First-principles data

- Si–Ge bond cleavage in SiH₂(GeH₃)-GeH₃ (a cluster model of SiGe) by HF₂⁻ in aqueous solution, 2 extra explicit H2O, [etchant] = 1 M, associative pathway: PBE0-D3(BJ)/SMD//B3LYP-D4 (remark: this method missed its lab check; the change with temperature is unreliable; ωB97M-V's barriers for Ge and SiGe are far above those from measured etch rates) log10(k_Eyring/s⁻¹) per bond at 80 °C with 1 mol/L etchant -2.1
- oxidative reaction of H₂O₂ with the Si–H bond of Si(SiH₃)(SnH₃)(OH)–H (a molecular model of SiGeSn) in aqueous medium, oxidation by a one-step mechanism, 1 mol dm⁻³ etchant, 3 explicit water molecules added: ωB97M-V/C-PCM//B3LYP-D4 (remark: this method missed its lab check; the change with temperature is unreliable; a lower path may exist) log10(k_Eyring/s⁻¹) per bond at 80 °C with 1 mol/L etchant -9.5